Calculations on the (10-10) surface of Y3NiIn5 (P-62m) (19.1 Å film) with HSEsol (remark: doubtful: it includes the strain energy of another functional's geometry) yield a surface energy of 1.15 J/m².
With DFT (r2SCAN), we obtain for B(C) (site 3 of 7) in monoclinic SiC (Cm) (7.14% B-doped) a density of states within about 0.4 eV of the Fermi level of 0.034 states/eV per atom.
With hybrid DFT (HSE06), we obtain for a (0001) thin film of Mn2Ga2Si (slab thickness of about 10 Å, indexed in the ordered cell, Ga atoms nearest the surface replaced with Al) a density of states within about 0.2 eV of the Fermi level of 0.332 states/eV per atom, a spin polarisation near the Fermi level of -52.75 % and a largest spin moment on one atom of 3.689 μB.
Calculations on Sr(La) (next to 8 Ag and 6 La) in tetragonal La5Ag3 (P4/mmm) (1 out of 20) with DFT (PBEsol) yield a density of states within about 0.4 eV of the Fermi level of 1.089 states/eV per atom.
Calculations on a (110) thin film of Ta2S3 (thickness t ≈ 11 Å) with DFT (PBEsol) yield a lattice constant a of 6.978 Å, a lattice constant b of 8.737 Å, a mean distance to the nearest neighbour of 2.375 Å and a height between the outermost atoms of 10.59 Å.
Calculations on the (001) monoclinic Pb2RuBiO6 surface (P21/c) (d_slab = 8.3 Å) with r2SCAN+rVV10 (remark: not the ground state) yield a largest spin moment on one atom of 1.465 μB.
With HSE06+D3(BJ), we obtain for monoclinic AlSBr (C2/m) a theoretical widest gap near the Fermi level of 4.308 eV and a theoretical gap between filled and empty levels of 4.308 eV.
With DFT-LDA, we obtain for the (101) tetragonal Zr4AuGe surface (P4/mcc) (d_slab = 6.3 Å) a work function of 3.32 eV.
Calculations on YC2 (C2/m) with DFT (r2SCAN) yield a lattice constant a of 5.168 Å, a lattice constant b of 5.081 Å and a lattice constant c of 6.132 Å.
Calculations on H(i)[0] in tetragonal Cs2HfBrI5 (I4mm) (simulation box of 36 atoms) with DFT (PBEsol) (remark: doubtful) yield a net spin moment of the cell of 1 μB.
With DFT (r2SCAN), we obtain for the (11-20) hexagonal Na6AsBi surface (P-6m2) (d_slab = 10.5 Å) a surface energy of 0.37 J/m².
With HSE06+D3(BJ), we obtain for P(S) (site 1 of 4) in orthorhombic ZrTeS4 (Pmn21) (1 out of 16) a theoretical widest gap near the Fermi level of 1.197 eV and a theoretical gap between filled and empty levels of 0.000 eV.
Calculations on the (10-10) rhombohedral Mo3Co3Al2 surface (R32) (d_slab = 10.0 Å) with DFT (r2SCAN) yield a mean distance to the nearest neighbour of 2.407 Å, a distance between the film's outermost nuclei of 8.447 Å and a shortest distance between two atoms of 2.283 Å.
Calculations on the (001) monoclinic Nb2Al3 surface (C2/m) (d_slab = 14.3 Å) with DFT (PBEsol) yield a surface energy of 2.94 J/m².
Calculations on a neutral Zn vacancy (site 3 of 3) in ScZn3GaO6 (R3m) (33-atom cell) with r2SCAN+rVV10 yield a net spin moment of the cell of 2 μB and a largest spin moment on one atom of 0.439 μB.
With DFT-LDA, we obtain for Nb16CuPt (Cmmm) a density of states within about 0.4 eV of the Fermi level of 0.994 states/eV per atom.
With DFT-LDA, we obtain for the (001) surface of BeTl2GeTe4 (I-42m) (16.4 Å film) an ionization potential of 4.93 eV.
Calculations on rhombohedral InCoF6 (R-3) with r2SCAN+rVV10 (remark: doubtful: the cells may differ in a second way, such as a distortion that only some of them made, so their differences needn't come from the stated change) yield a density of states within about 0.4 eV of the Fermi level of 0.346 states/eV per atom.
Calculations on trigonal HfNi3Zn2 (P-3m1) with DFT (PBEsol) yield a theoretical band gap of 0.00 eV.
Calculations on tetragonal MgSc4Ag (P4/mmm) with hybrid DFT (HSE06) yield a theoretical band gap of 0.00 eV.
Calculations on the (110) tetragonal ordered NbW0.5Mo0.5 surface (P4/mmm) (d_slab = 6.8 Å) with DFT (PBEsol) yield a theoretical band gap of 0.00 eV.
Calculations on an ultrathin sheet of monoclinic Hf2NbTe6 (C2/m) (number of layers: 2) with HISS yield a density of states within about 0.2 eV of the Fermi level of 0.354 states/eV per atom.
Calculations on the (001) monoclinic GdS2 surface (P21/c) (d_slab = 7.8 Å) with DFT (PBEsol) yield a surface energy of 0.83 J/m².
Calculations on the (110) chalcopyrite CuGaSe2 surface (d_slab = 5.9 Å) with DFT (PBEsol) yield a surface energy of 0.40 J/m².
With vdW-DF2, we obtain for tetragonal IrCoGe2 (P4/mmm) a net moment of 0.11 μB per atom.
With hybrid DFT (HSE06), we obtain for the (010) surface of MgYRh (Pnma) (8.1 Å film) a theoretical band gap of 0.00 eV.
Calculations on the (010) orthorhombic Mn6Ga5Al surface (Cmmm) (d_slab = 11.4 Å) with DFT (r2SCAN) yield a theoretical band gap of 0.00 eV.
Calculations on the (100) orthorhombic Mg3S2Se surface (Immm) (d_slab = 5.6 Å) with HSE12s yield an ionization potential of 5.23 eV.
With hybrid DFT (HSE06), we obtain for orthorhombic HfZrNb2Sn2 (Fmm2) a theoretical band gap of 0.00 eV.
With MACE-MPA-0 (machine-learned potential), we obtain for Co4AlB (I422) an energy of mixing from Co2B and Co2Al in the I4/mcm structure of 118.4 meV/atom.
Calculations on V(Ge)[0] (5-fold site) in tetragonal Ca2AgZn4Ge3 (P-4m2) (30-atom cell, chemical potentials of the pure elements) with DFT (r2SCAN) yield a defect formation energy of 1.50 eV.
Calculations on orthorhombic Ti2VPd (Ama2) with DFT (PBEsol) yield a volume of 14.8 Å³ per atom.